Simulation summary

With rev-vdW-DF2, we obtain for SiH3OCH3 adsorbed on Si-terminated HfSi(210) (axes b < c < a) a max. Si-H bond length (adsorbate) of 1.66 Å.

Calculations on Si2H6 adsorbed on Si-terminated NiSi2(111) precovered with 8.7 Cl per nm² (1.15 nm² cell) with rev-vdW-DF2 (remark: the surface itself rearranges) yield a max. Si-H bond length (adsorbate) of 1.50 Å and an internal Si-Si bond length of the adsorbate of 2.34 Å.